DFT results

## N substituting for O in a TiN(001)/monoclinic HfO2(010)/TiN(001) stack, 10.0 Å from the electrode's outer plane at interface 1, in the monoclinic HfO2, at a site bonded to 3 Hf, 9.4×10¹³ per cm²
r2SCAN meta-GGA results
remark: one site in one model
charge state q(EF = EF,electrode): -1 e
Bader electron transfer from the defect to the electrode: -0.43
Bader effective charge of the N atom (negative = electrons gained): -1.66 e
N–Hf bond length, the shortest bond of the N atom: 1.97 Å

## F on O's site in a stack of monoclinic ZrO2(010) between TiN(001) electrodes, 9.8 Å from the electrode's outer plane at interface 1, in the monoclinic ZrO2, at a site bonded to 3 Zr, 9.2×10¹³ per cm²
LAK results
remark: one site in one model; the oxide holds a little charge at the Fermi level
charge state q(EF = EF,electrode): 1 e